| Formula | Space group | System | Functional | Remark | Result |
|---|---|---|---|---|---|
| Nb4CSb2P | P-3m1 | at the lattice parameters of Zr4CSb2P | HSE | - | near-Fermi-level density of states (DOS, window half-width ≈ 0.2 eV) 0.380 states/eV per atom |
| CuGeBi | F-43m | - | optB88-vdW | - | near-Fermi-level density of states (DOS, window half-width ≈ 0.2 eV) 0.348 states/eV per atom; mean Fermi velocity ⟨vF⟩ 6.697 10⁵ m/s |
| B2 VRu | Pm-3m | - | GGA-PBEsol | - | near-Fermi-level density of states (DOS, window half-width ≈ 0.2 eV) 1.589 states/eV per atom; mean Fermi velocity ⟨vF⟩ 3.050 10⁵ m/s |
| In2GaBi3 | Cm | - | GGA-PBEsol | - | near-Fermi-level density of states (DOS, window half-width ≈ 0.2 eV) 0.426 states/eV per atom |
| MoNi4 | I4/m | - | GGA-PBEsol | - | near-Fermi-level density of states (DOS, window half-width ≈ 0.2 eV) 1.031 states/eV per atom; intraband plasma frequency ωp (isotropic average) 3.242 eV; basal-plane Drude plasma energy ħω_p 2.968 eV; unscreened plasma frequency along c 3.730 eV; product of resistivity and electron mean free path, averaged over directions 10.41 10⁻¹⁶ Ω m²; basal-plane ρλ 11.62 10⁻¹⁶ Ω m² |
| Zr4AuCu | I422 | - | r²SCAN | - | near-Fermi-level density of states (DOS, window half-width ≈ 0.2 eV) 1.246 states/eV per atom |
| Pd5Ag3 | Cmmm | +1.6% [010] uniaxial strain | r²SCAN | - | near-Fermi-level density of states (DOS, window half-width ≈ 0.2 eV) 0.721 states/eV per atom; strain energy 0.850 meV per atom; uniaxial tensile stress (negative in compression) 1.319 GPa |
| Ba2TaO4 | I4/mmm | - | r²SCAN | - | near-Fermi-level density of states (DOS, window half-width ≈ 0.2 eV) 0.304 states/eV per atom |
| InAl2NSb2 | Cm | - | rev-vdW-DF2 | - | near-Fermi-level density of states (DOS, window half-width ≈ 0.2 eV) 0.281 states/eV per atom |
| RuNi2Cu | P-6m2 | biaxial ε∥ = +0.5%, (11-20) plane | r2SCAN+rVV10 | - | near-Fermi-level density of states (DOS, window half-width ≈ 0.2 eV) 0.974 states/eV per atom; mean Fermi velocity ⟨vF⟩ 3.493 10⁵ m/s; strain energy 0.769 meV per atom; avg. in-plane stress (+ = tension) 2.029 GPa |
| BaLaMg2 | P4/mmm | - | DFT-LDA | - | near-Fermi-level density of states (DOS, window half-width ≈ 0.2 eV) 1.043 states/eV per atom; mean Fermi velocity ⟨vF⟩ 3.037 10⁵ m/s |
| GaInNAs | Pmn21 | biaxial ε∥ = -3%, (001) plane | r2SCAN+SOC | - | near-Fermi-level density of states (DOS, window half-width ≈ 0.2 eV) 0.021 states/eV per atom; strain energy 14.81 meV per atom; avg. in-plane stress (+ = tension) -4.353 GPa |
| HfTaWMo | Cmm2 | - | r2SCAN+SOC | - | near-Fermi-level density of states (DOS, window half-width ≈ 0.2 eV) 0.947 states/eV per atom; mean Fermi velocity ⟨vF⟩ 4.290 10⁵ m/s |
| 3R-TaS2 | - | biaxial ε∥ = +2%, (0001) plane | optB88-vdW | - | near-Fermi-level density of states (DOS, window half-width ≈ 0.2 eV) 0.878 states/eV per atom; mean Fermi velocity ⟨vF⟩ 2.289 10⁵ m/s; strain energy 11.82 meV per atom; avg. in-plane stress (+ = tension) 4.800 GPa |
| WTaC2 | Pmm2 | - | r²SCAN | - | near-Fermi-level density of states (DOS, window half-width ≈ 0.2 eV) 0.604 states/eV per atom; mean Fermi velocity ⟨vF⟩ 3.741 10⁵ m/s |
| Nb3Se2Te4 | P3m1 | P = 1 GPa | rev-vdW-DF2 | - | near-Fermi-level density of states (DOS, window half-width ≈ 0.2 eV) 1.031 states/eV per atom |
| BaSrMg2 | P4/mmm | - | GGA-PBEsol | - | near-Fermi-level density of states (DOS, window half-width ≈ 0.2 eV) 0.878 states/eV per atom; mean Fermi velocity ⟨vF⟩ 3.928 10⁵ m/s |
| LaY2Cd | P4/mmm | at the lattice parameters of LaY2In | TASK | - | near-Fermi-level density of states (DOS, window half-width ≈ 0.2 eV) 1.037 states/eV per atom; mean Fermi velocity ⟨vF⟩ 3.282 10⁵ m/s |
| W | Pm-3n | +1% uniaxial strain along [110] | DFT-LDA | - | near-Fermi-level density of states (DOS, window half-width ≈ 0.2 eV) 0.320 states/eV per atom |
| La4PAsSb2 | P2/m | +0.5% [001] uniaxial strain | r²SCAN | - | near-Fermi-level density of states (DOS, window half-width ≈ 0.2 eV) 0.072 states/eV per atom; strain energy 0.204 meV per atom; uniaxial tensile stress (negative in compression) 0.409 GPa |
| MoPt5 | P-62m | - | DFT-LDA | - | near-Fermi-level density of states (DOS, window half-width ≈ 0.2 eV) 1.171 states/eV per atom |
| VMoSSe3 | P3m1 | - | r2SCAN-L | - | near-Fermi-level density of states (DOS, window half-width ≈ 0.2 eV) 0.116 states/eV per atom; near-EF spin polarization -65.63 %; largest local spin magnetic moment μ_spin 0.997 Bohr magnetons |
| NbRuPdCu | Pmmm | on the lattice of NbRuNiCu | vdW-DF2 | - | near-Fermi-level density of states (DOS, window half-width ≈ 0.2 eV) 0.345 states/eV per atom; mean Fermi velocity ⟨vF⟩ 4.102 10⁵ m/s |
| Ba2NbSnO6 | Fm-3m | - | GGA-PBEsol | - | near-Fermi-level density of states (DOS, window half-width ≈ 0.2 eV) 0.184 states/eV per atom; modulus of rigidity (Hill average) 63.99 GPa; aggregate Young's modulus Y (VRH) 166.2 GPa; elastic modulus C11 250.3 GPa; elastic modulus C12 80.96 GPa; elastic modulus C44 53.00 GPa |
| ZrMoNbN3 | P3m1 | - | GGA-PBEsol | - | near-Fermi-level density of states (DOS, window half-width ≈ 0.2 eV) 0.500 states/eV per atom; modulus of rigidity (Hill average) 118.5 GPa; aggregate Young's modulus Y (VRH) 316.1 GPa; elastic modulus C11 470.7 GPa; elastic modulus C12 217.9 GPa; elastic modulus C13 261.5 GPa |
| Sn3Si7 | I-4m2 | biaxial ε∥ = -0.5%, (001) plane | r2SCAN+rVV10 | - | near-Fermi-level density of states (DOS, window half-width ≈ 0.2 eV) 0.118 states/eV per atom; strain energy 0.533 meV per atom; avg. in-plane stress (+ = tension) -0.691 GPa |
| MoPt3 | I4/mmm | - | optB86b-vdW | - | near-Fermi-level density of states (DOS, window half-width ≈ 0.2 eV) 0.792 states/eV per atom; mean Fermi velocity ⟨vF⟩ 4.187 10⁵ m/s |
| Ti3Pd | I4/mmm | - | optB88-vdW | doubtful: the average over energy may be far from the value at the Fermi level itself, and can even change the other way | near-Fermi-level density of states (DOS, window half-width ≈ 0.2 eV) 1.566 states/eV per atom |
| Ta3NbW2C3 | P3m1 | - | rev-vdW-DF2 | - | near-Fermi-level density of states (DOS, window half-width ≈ 0.2 eV) 0.351 states/eV per atom |
| ilmenite-type MnIrO3 | - | - | GGA-PBEsol | not the ground state | near-Fermi-level density of states (DOS, window half-width ≈ 0.2 eV) 0.834 states/eV per atom; largest local spin magnetic moment μ_spin 3.514 Bohr magnetons |
| PdCu2Al | F-43m | - | HSE | - | near-Fermi-level density of states (DOS, window half-width ≈ 0.2 eV) 0.266 states/eV per atom; mean Fermi velocity ⟨vF⟩ 12.84 10⁵ m/s; modulus of rigidity (Hill average) 30.06 GPa; aggregate Young's modulus Y (VRH) 84.35 GPa; elastic modulus C11 149.8 GPa; elastic modulus C12 143.0 GPa |
| TaGe2 | I4/mmm | - | rev-vdW-DF2 | - | near-Fermi-level density of states (DOS, window half-width ≈ 0.2 eV) 0.282 states/eV per atom; mean Fermi velocity ⟨vF⟩ 7.761 10⁵ m/s |